Computed values

formula; symmetry; system; functional; remark; result
NbPd2; I4/mmm, no. 139; -; r²SCAN+D3(BJ); -; "mean density of states in a window of roughly ±0.2 eV centred on EF 0.617 states/eV per atom; mean Fermi speed 3.677 10⁵ m/s"
CsAgAu2Se2; C2/m, no. 12; Au_Cs (q = 0), 36-atom cell, chemical potentials of the pure elements; PET-MAD-S 1.6 (machine-learned potential); -; defect formation enthalpy ΔHf 3.85 eV
IrSn; P-3m1, no. 164; Co_Ir, substitution level 1/18; PBEsol; -; substitutional energy 0.38 eV
ZrNbBi; Fmmm, no. 69; -; r²SCAN+SOC; -; mean density of states in a window of roughly ±0.4 eV centred on EF 0.545 states/eV per atom
Sc3Cu2; P4/mmm, no. 123; (110) face, slab thickness = 9.1 Å; r²SCAN+D3(BJ)-ATM; doubtful: it includes the strain energy of another functional's geometry; surface formation energy 1.48 J/m^2
BeZnS2; Pmn21; (010) surface, 21.7 Å film; HSE12s; -; calculated band gap 3.92 eV
RbNiBr3; P63/mmc, no. 194; V_Ni (q = 0), 30-atom cell, chemical potentials of the pure elements; r²SCAN+rVV10; not the ground state; defect formation enthalpy ΔHf 2.86 eV
CsRbPdS2; Imm2, no. 44; (100) face, slab thickness = 11.0 Å; HSE06; -; electron affinity 1.54 eV
ZrSnO4; C2/c; (001) surface, 5.7 Å film; HSE06; -; "mean NN distance 2.032 Å; film thickness measured between the outermost atomic centers 4.923 Å; shortest interatomic distance d_min 1.995 Å"
MgHg3ZnTe5; Cm; Se substituting for Te (site 3 of 5), 1 in 15; PBEsol; doubtful: it relaxed to a cell whose proportions differ from the given one's by over 8%; substitutional energy -0.07 eV
CrRu2; P63/mmc; (10-10) surface, 14.2 Å film; MVS; doubtful; calculated band gap 0.00 eV
MgPb3Se2Te2; R3m, no. 160; P_Se (next to 3 Mg and 3 Pb), substitution level 1/8; HSE06; -; "calculated width of the largest electronic gap close to EF 0.682 eV; calculated electronic gap between occupied and empty levels 0.000 eV"
MgBeSi2P4; I-4, no. 82; -; r2SCAN; -; atomic volume 18.7 Å^3/atom
Zr2TiNi4Sb4; I-42m, no. 121; Pb_Sb (site 1 of 2), substitution level 1/12; optB86b-vdW; doubtful: it includes the strain energy of another functional's geometry; substitutional energy 1.55 eV
AuSn4Sb; C2/c, no. 15; -; HSE06; doubtful: it includes the strain energy of another functional's geometry; ΔHf 0.07 eV per atom
KTbS2; R-3m, no. 166; (11-20) face, slab thickness = 8.0 Å; PBEsol; -; magnetic moment 1.50 Bohr magnetons per atom
RbMnSe2; I-4m2, no. 119; (100) face, slab thickness = 5.9 Å; PBEsol+SOC; doubtful; mean density of states in a window of roughly ±0.2 eV centred on EF 0.441 states/eV per atom
SrAgVTe3; P21/m, no. 11; (100) face, slab thickness = 7.6 Å; PBEsol; -; surface formation energy 0.52 J/m^2
PtIn5; I4/mcm, no. 140; (100) face, slab thickness = 7.0 Å; r2SCAN; -; mean density of states in a window of roughly ±0.2 eV centred on EF 0.442 states/eV per atom
Nb4Si4Bi3Sb; I4mm, no. 107; -; PBEsol; -; "mean density of states in a window of roughly ±0.4 eV centred on EF 0.287 states/eV per atom; mixing enthalpy with respect to P4/nmm NbSiSb and P4/nmm NbSiBi 6.190 meV/atom"
TaRhCu2; I-4m2; neutral Cu vacancy (site 2 of 2), 36-atom cell; r2SCAN; -; mean density of states in a window of roughly ±0.4 eV centred on EF 0.525 states/eV per atom
MgCd6SeTe6; R3m, no. 160; -; HSE06; -; "calculated width of the largest electronic gap close to EF 1.571 eV; calculated electronic gap between occupied and empty levels 1.571 eV"
YAgS2; C2; (100) surface, 16.6 Å film; r2SCAN; -; calculated direct gap Eg,dir 1.853 eV
Cs2SnBrI3; Immm, no. 71; (100) face, slab thickness = 8.6 Å; rMS-RPBEl; -; ionization energy 4.40 eV
HfZrSn2S8; I-4m2; -; GW (G0W0@r²SCAN); -; "calculated width of the largest electronic gap close to EF 2.160 eV; calculated electronic gap between occupied and empty levels 2.160 eV"
NbMo3; Fm-3m; -; HSE06; -; mean density of states in a window of roughly ±0.4 eV centred on EF 0.422 states/eV per atom
BaCoSi; P4/nmm, no. 129; (100) face, slab thickness = 7.8 Å; r2SCAN; -; surface formation energy 0.95 J/m^2
GeSiCSn; Pmm2, no. 25; (010) face, slab thickness = 9.4 Å; r²SCAN+D3(BJ); -; workfunction 4.60 eV
Zr3RhNi2Ga3; P-62m; -; r2SCAN; -; atomic volume 16.1 Å^3/atom
AuNi3Sn3; Cm, no. 8; (010) face, slab thickness = 4.0 Å; PET-OMat-S (machine-learned potential); -; surface formation energy 0.98 J/m^2
TaMo3S4Se4; Pm, no. 6; two-dimensional crystal, 2-layer; LDA; doubtful; workfunction 5.68 eV
Cs2PdS2; Immm; (010) surface, 18.4 Å film; HSE12s; -; ionization energy 4.41 eV